Simulation summary

formula  space group  case  functional  remark  result
hydrogenated amorphous silicon carbonitride (SiCN:H) with 39% H (modelled as Si36N22C28H54)  -  reaction Si-H + H2O → Si-OH + H2 of one molecule with one Si-H bond, mean over 3 typical bonds  PBE0-D3(BJ) on r2SCAN+rVV10 geometries  the same calculation in r2SCAN+rVV10 missed its lab check on reaction energies; the glass is a bond-switching model  reaction energy (from the free gas and the empty glass, with the by-product removed to the gas, negative if favourable) -0.89 eV
O2Si  #152  α-quartz type, uniaxial deformation normal to (11-20), no lateral cell relaxation  HSE06 on r2SCAN geometries  not checked against measurements  ideal strength in uniaxial strain (estimated at r2SCAN's peak strain) 44.2 GPa
low-density amorphous structure of InGaZnO4 at 5.53 grams per cubic centimetre  -  O atom (bonded to 2 Ga and 2 Zn; to 2 Ga and 1 Zn without the defect; 3.32 Å from the defect) at interstitial H (charge -1; as H on metal; nearest metals Zn at 1.6 Å, Ga at 2.0 Å, Zn at 3.0 Å, Zn at 3.1 Å and In at 3.2 Å)  DFT-r2SCAN  such values missed their lab check; a learned potential made the glass; usually not the lowest form at this charge  quadrupole coupling C_Q of ¹⁷O 4.34 MHz; field-gradient asymmetry η 0.14
single hydrogen atom at an oxygen vacancy site in amorphous In-Ga-Zn oxide, cation ratio In:Ga:Zn = 2:1:1  -  Ga–H–Zn bridge in charge state +1, Ga–H 1.67 Å, H–Zn 1.78 Å, min. H···O separation 2.58 Å  DFT-r2SCAN  a learned potential made the glass; this method's wavenumbers just missed their lab check  highest harmonic wavenumber of H 1574 cm-1; Bader charge of H -0.47 e
reaction MoO2Cl2* + SiH3* → MoO2Cl* + SiH3Cl* on Mo/Si-terminated tetragonal MoSi2(110)  -  -  optB88-vdW//rev-vdW-DF2  the same calculation in rev-vdW-DF2 missed its lab check  activation barrier from the separately adsorbed reactants 0.74 eV
gas-phase dissociative electron attachment e⁻ + Ti(NMe2)2 → Ti(NMe2)⁻ + NMe2  -  -  ωB97M-V//ωB97X-D3(BJ)  not checked against measurements  thermochemical threshold energy at 0 K 2.69 eV
gas-phase EI fragmentation pathway PtF5 + e⁻ → PtF4 + F⁺ + 2e⁻  -  -  ωB97M-V//ωB97X-D3(BJ)  not checked against measurements  thermochemical threshold energy at 0 K 18.70 eV
gaseous BI  -  name: boron monoiodide  ωB97M-V//ωB97X-D3(BJ)  -  B 2s share of the orbital emptied by vertical ionization 45 %; B 2p share of the orbital emptied by vertical ionization 26 %; I 5p share of the orbital emptied by vertical ionization 24 %; share of the orbital emptied by vertical ionization that lies outside the free atoms' occupied shells 5 %; root-mean-square radius of the orbital emptied by vertical ionization 1.7 Å
gas-phase reaction Mo(OMe)4 → MoH(OMe)3 + HCHO  -  -  transition-state theory on ωB97M-V//PBE0-D3(BJ)  not checked against measurements; the saddle lies below the separated products; a ground state's spin is unsure; the products need a change of spin  log10 of the high-pressure rate constant in s⁻¹ (200 °C) 1.7; log10 of the high-pressure rate constant in s⁻¹ (300 °C) 3.7; log10 of the high-pressure rate constant in s⁻¹ (400 °C) 5.2
gas-phase reaction Ti(OH) → Ti + OH  -  -  a collision-limit estimate on ωB97M(2)//PBE0-D3(BJ)  not checked against measurements; a ground state's spin is unsure  log10 of an upper bound on the high-pressure rate constant in s⁻¹ (200 °C) -31.6; log10 of an upper bound on the high-pressure rate constant in s⁻¹ (300 °C) -23.3; log10 of an upper bound on the high-pressure rate constant in s⁻¹ (400 °C) -17.5
fragmentation of an isolated Ni(CO)3(N2) molecule into Ni(CO)3⁻ and N2 upon electron attachment  -  -  B2GP-PLYP-D3(BJ)//ωB97X-D3(BJ)  not checked against measurements; spin-contaminated  thermochemical threshold energy at 0 K -0.18 eV
amorphous InGaZnO_x (In/Ga/Zn molar ratio 1/3/2)  -  Zn atom (bonded to 4 O; to 5 O without the defect; 2.74 Å from the defect) at an O vacancy (charge 0; the missing O was bonded to 1 In, 1 Ga and 2 Zn; nearest metals Ga at 1.4 Å, Zn at 1.4 Å, In at 2.5 Å, Zn at 2.7 Å and Zn at 3.4 Å)  HSE06 on r2SCAN geometries  such values missed their lab check; a learned potential made the glass  quadrupole coupling C_Q of ⁶⁷Zn 27.7 MHz
dissociation of adsorbed O2 into 2 O adatoms on Rh(111) with CH2CHCH2 preadsorbed at 2.0 nm⁻²  -  simulation cell of 1.01 nm² in the surface plane  rev-vdW-DF2  this method missed its lab check on clean surfaces' barriers; the clean surface's value is doubtful  energy of the transition state less that on the clean surface, both relative to the gas -0.17 eV
the aqueous reaction CH3C(O)OOH + SiH(OH)(SiH3)(OSiH3) → CH3COOH + Si(OH)2(SiH3)(OSiH3)  -  undissociated molecules at 1 mol/L in pure water, no explicit solvent  PBE0-D3(BJ)/SMD//B3LYP-D4  checked against only a few measurements  Gibbs energy of reaction at 25 °C -443.2 kJ/mol
gaseous SiH  -  name: silylidyne radical  binary-encounter-Bethe (BEB) theory on Hartree-Fock orbitals with an ωB97M-V threshold  not checked against measurements  electron energy at the peak of the ionization cross section 46 eV
H interstitial in amorphous In-Ga-Zn-O (In:Ga:Zn = 10:1:1)  -  S2 (177-atom structural model)  HSE06 (relaxed in HSE06) + transition-state theory with r2SCAN prefactors  a learned potential made the glass; the activation energy is too high, to judge by measurements  activation energy of the defect's diffusivity (charge +1, 100 to 400 °C) 1.62 eV; log10 of the diffusivity's Arrhenius prefactor in cm²/s (charge +1, 100 to 400 °C) 0.3